With r2SCAN+rVV10, we obtain for the cubic BaBi$_3$ (100) surface [Pm$\bar{3}$m] a specific surface energy of 0.6 J/m2.